Computed values

We ran PBEsol on Ba$_{3}$Lu$_{4}$O$_{9}$ (space group R$\bar{3}$) and found that its lowest zone-center optical phonon frequency (negative if imaginary) is -115.5 cm⁻¹, its average electronic part of the relative permittivity is 4.418, its long-wavelength refractive index n$_{∞}$ averaged over polarisation directions is 2.102 and its n$_{e}$ − n$_{o}$ is 0.050. When AgCu (space group P4/mmm) is calculated with r2SCAN, the E$_{form}$ is 0.13 eV per atom.